[Boltzmann equation in r2SCAN, with Cd's mass set to 24.3] Cd4BeTe5 [I-4], temperature: 300, grain: 20, mass of: Cd, mass: 24.3: mean lattice thermal conductivity in grains of 20 nm at 300 K by the Boltzmann equation in r2SCAN, with one element's mass changed = 1.46 W/(m K)
[r2SCAN+rVV10] Sc2MoO6 [P321]: density = 4.51 g/cm³, energy above competing phases = 8 meV/atom, cohesive energy = 6.63 eV/atom
[HSE06 hybrid DFT] LiGd2RuO6 [#14]: calculated band gap = 2.56 eV
[r2SCAN, at 300 K with vibrations] La6Ni6P17 [#217]: volume at 300 K with vibrations by r2SCAN = 18.45 Å³ per atom
[HSE06 hybrid DFT] SrLaTa2O3N3 [#1]: volume = 13.2 Å³/atom
[r2SCAN meta-GGA] Cu2CdSiS4 [#121]: magnetic moment = 0.00 μB/atom
[r2SCAN meta-GGA] Fe5B2(111) surface [#65]: work function = 4.96 eV
[r2SCAN+rVV10] GaAlO3 [#33]: largest coupling of a longitudinal thickness vibration = 0.9 %, largest longitudinal piezoelectric strain coefficient = 2.73 pC/N, largest longitudinal piezoelectric stress coefficient = 0.60 C/m², largest transverse coefficient e31,f of a clamped film = 0.43 C/m², largest longitudinal piezoelectric voltage coefficient = 22.9 mV m/N, largest harvesting figure e31,f²/ε = 1.5 GPa
[r2SCAN+rVV10] Pb2EuI6 [#162]: shear modulus = 7 GPa, Young's modulus = 18 GPa
[TASK] HfSnO4 [#65]: calculated excess of the least direct gap over the band gap in TASK = 0.00 eV
[r2SCAN meta-GGA] SrLa2Mn6Ge6 [#139]: largest atomic moment = 3.74 μB, magnetisation = 0.00 T, size of the spin polarisation at Fermi level = 0.00 %, lead of parallel spins over the best other order = -124 meV per magnetic atom
[GIPAW in r2SCAN-L, on the structure from r2SCAN] MgGeP2 [I-42d]: shift of ²⁵Mg = 69.6 ppm